We ran DFT (r2SCAN) on Ba2Au3Sn6 [No. 189] and found that its tin 5p occupation number per atom is 2.8 and its occupied Sn 5p band centre relative to EF is -3.15 eV.